Calculated properties

When BaTiTa3Nb4O14 (Pmc2_1) is calculated with r2SCAN meta-GGA, the density is 7.76 g/cm³, the energy above competing phases is 28 meV/atom and the cohesive energy is 7.04 eV/atom. We ran r2SCAN meta-GGA on TlZn2AuTe4 (I-42m) and found that its density is 6.88 g/cm³, its energy above competing phases is 73 meV/atom and its cohesive energy is 2.51 eV/atom. We ran r2SCAN meta-GGA on the V-Fe-Ru-Al compound VFeRuAl (F-43m) and found that its density is 7.89 g/cm³, its energy above competing phases is 30 meV/atom and its cohesive energy is 5.28 eV/atom. When LuBi3O6 (lutetium bismuth oxide) (P2_1/c) is calculated with r2SCAN meta-GGA, the density is 9.72 g/cm³, the energy above competing phases is 59 meV/atom and the cohesive energy is 4.69 eV/atom. Experimentally, MgTe (phase not stated) has a cohesive energy of 571 kJ/mol (heats of formation). Experimentally, MgTe (wurtzite, P63mc) has a density of 3.85 g/cm³. We ran r2SCAN+rVV10 on B8 MgTe and found that its density is 4.85 g/cm³, its energy above competing phases is 23 meV/atom and its cohesive energy is 3.17 eV/atom. We ran r2SCAN meta-GGA on Sr4Al7Ge16 (strontium aluminum germanide) (P-43n) and found that its density is 4.52 g/cm³, its energy above competing phases is 73 meV/atom, its cohesive energy is 3.77 eV/atom and its states at Fermi level is 0.18 per eV per atom. We ran DFT (PBEsol) on Hf2NH (P-3m1) and found that its density is 13.56 g/cm³, its energy above competing phases is 49 meV/atom and its states at Fermi level is 0.17 per eV per atom. We ran r2SCAN meta-GGA on NiAlO2 (nickel aluminum oxide) (C2/m) and found that its density is 5.00 g/cm³, its energy above competing phases is 131 meV/atom and its cohesive energy is 5.72 eV/atom. We ran vdW-DF-cx on Sb4Te5 (P-3m1) and found that its density is 6.67 g/cm³, its energy above competing phases is 65 meV/atom and its states at Fermi level is 0.55 per eV per atom. We ran r2SCAN meta-GGA on Ta6Si2O9N2 (P-3m1) and found that its density is 10.09 g/cm³ and its cohesive energy is 7.13 eV/atom. We ran r2SCAN meta-GGA on Y3SnN (yttrium tin nitride) (Pm-3m) and found that its density is 6.03 g/cm³, its energy above competing phases is 44 meV/atom, its cohesive energy is 5.28 eV/atom and its states at Fermi level is 0.54 per eV per atom. We ran r2SCAN+rVV10 on RbGeH3 (R3m) and found that its density is 3.07 g/cm³, its energy above competing phases is 35 meV/atom and its cohesive energy is 2.55 eV/atom. We ran r2SCAN meta-GGA on ScGaTi2Sn2Nb2O16 (P2) and found that its density is 5.55 g/cm³, its energy above competing phases is 48 meV/atom and its cohesive energy is 6.11 eV/atom. We ran r2SCAN meta-GGA on ZnScSe (zinc scandium selenide) (P4/nmm) and found that its density is 5.39 g/cm³, its energy above competing phases is 240 meV/atom, its cohesive energy is 3.72 eV/atom and its states at Fermi level is 0.53 per eV per atom. We ran r2SCAN meta-GGA on the Rh-Zn-Al compound Rh3Zn2Al (Cmmm) and found that its density is 9.76 g/cm³, its energy above competing phases is -1 meV/atom, its cohesive energy is 4.54 eV/atom and its states at Fermi level is 0.33 per eV per atom. When the Ti-Ta compound TiTa2 (P-3m1) is calculated with r2SCAN+D4, the density is 12.83 g/cm³, the energy above competing phases is 55 meV/atom and the states at Fermi level is 1.24 per eV per atom.